Simulation summary

[HSE06 (partly with r²SCAN force constants) + T-matrix and Boltzmann transport] β-Ga2O3 (C2/m), Fe on Ga's site, octahedral Ga site, charge +2, 3 unpaired electrons, no free-carrier scattering, 1e20 defects/cm³ (remark: the same calculation in r2SCAN missed its lab check on dopants that give free carriers; the defect's scattering is probably a little low; leaves out scattering by the defect's spin or reorientation; the change in the bonds probably reaches beyond the atoms calculated; the longest shear waves are probably too slow): average defect scattering rate of 1 THz phonons from the force-constant difference alone = 0.55 ns⁻¹
[r²SCAN + T-matrix and Boltzmann transport] 3C-silicon carbide (F-43m, No. 216), substitutional Ca impurity at the Si site (Ca(Si)), charge +1, 3 unpaired electrons, no free-carrier scattering, 1e20 defects/cm³ (remark: this method missed its lab check on dopants that give free carriers; the defect's scattering is probably a little low; leaves out scattering by the defect's spin or reorientation): average defect scattering rate of 2 THz phonons from the force-constant difference alone = 14 ns⁻¹, average defect scattering rate of 3 THz phonons from the force-constant difference alone = 85 ns⁻¹, average defect scattering rate of 4 THz phonons from the force-constant difference alone = 41 ns⁻¹, average defect scattering rate of 6 THz phonons from the force-constant difference alone = 84 ns⁻¹, average defect scattering rate of 8 THz phonons from the force-constant difference alone = 91 ns⁻¹, average defect scattering rate of 12 THz phonons from the force-constant difference alone = 130 ns⁻¹